* W-substituted rutile GeO₂ (P42/mnm) ([W] = 2.2×10²¹ cm⁻³, 6.25% of Ge sites), periodic array of neutral dopants, at the undoped r2SCAN lattice, site symmetry mmm, no spin-orbit coupling: r²SCAN (remark: not checked against measurements; another form is close in energy, and other methods may prefer it; dopant states pin the Fermi level, so the carrier count is an estimate) mean energy of the second-lowest minority-spin tungsten d level in the conduction band above the valence band maximum 4.59 eV, lowest energy of the second-lowest minority-spin W-d-like band in the conduction band above the valence band maximum 4.41 eV, second-lowest minority-spin W-d level in the conduction band, top edge vs. VBM 4.94 eV, occupation of the second-lowest resonant W d level in the conduction band, spin-minority channel 0.0 %, W weight of the second-lowest minority-spin W d state in the conduction band 65 %